DFT results

Formula & Case & Functional & Remark & Zn 2p3/2 core-level binding energy (CLBE, from the surface's pre-adsorption vacuum level, aligned to one measured peak) [eV] \\
\hline
hydroxyl-terminated wurtzite ZnO(0001) with bridging OH at a surface density of 5.6 nm⁻² & surface Zn atom (bonded to 4 O; 1.3 Å below the adsorbate-free surface's top heavy atom; one of 3 alike) beside intact adsorbed SiHCl3, at a coverage of 0.92/nm² & r²SCAN ΔSCF on r²SCAN+rVV10 geometries & its lab check passed, but had no case like this; the slab has an unscreened polarization field; the slab's own field lowers the top's lines by roughly 0.2 eV against the substrate's; its calibration, in a metal, may not carry over; at best metastable, as a reacted form is lower; a bond of the surface opens & 1024.70 \\